{"compound": "ZrW2TaSi4", "space_group": "C2/m", "method": "DFT (PBEsol)", "density of states N(E) averaged over approximately EF ± 0.2 eV [states/eV per atom]": 0.591}
{"compound": "Pt6Cu2Zn", "space_group": "Fmmm", "method": "r2SCAN+rVV10", "density of states N(E) averaged over approximately EF ± 0.2 eV [states/eV per atom]": 0.830}
{"compound": "Nb2S2SeTe", "space_group": "Pm", "method": "r2SCAN+rVV10", "density of states N(E) averaged over approximately EF ± 0.2 eV [states/eV per atom]": 0.681}
{"compound": "Co7Ge", "space_group": "Fm-3m", "method": "DFT (r2SCAN)", "density of states N(E) averaged over approximately EF ± 0.2 eV [states/eV per atom]": 0.681, "spin polarization near the Fermi level [%]": -47.42, "largest on-site spin moment [μ_B]": 1.861}
{"compound": "Ti3Mn2Pd", "space_group": "P4/mmm", "method": "PBEsol+SOC", "density of states N(E) averaged over approximately EF ± 0.2 eV [states/eV per atom]": 0.462}
{"compound": "CaCo2Ge2", "space_group": "I4/mmm", "method": "AM05", "density of states N(E) averaged over approximately EF ± 0.2 eV [states/eV per atom]": 0.490}
{"compound": "NbRuCo4", "space_group": "F-43m", "system": "(111) plane strained biaxially by +1.5%", "method": "DFT-LDA", "density of states N(E) averaged over approximately EF ± 0.2 eV [states/eV per atom]": 1.651, "spin polarization near the Fermi level [%]": -33.08, "largest on-site spin moment [μ_B]": 1.022}
{"compound": "CoNiC2", "space_group": "Amm2", "system": "on the lattice of CoNiB2", "method": "DFT (PBEsol)", "density of states N(E) averaged over approximately EF ± 0.2 eV [states/eV per atom]": 0.663, "mean magnitude of the group velocity on the Fermi surface [10⁵ m/s]": 2.564}